First-principles data

Crystal	Space group	Case	Functional	Result
CuAl2O4	I41/amd	(110) surface	r²SCAN	ionization energy 5.56 eV
P2 S7 Sn1	Aea2	-	r²SCAN+rVV10	density 2.66 g/cm³; energy above competing phases 29 meV/atom; cohesive energy 3.52 eV/atom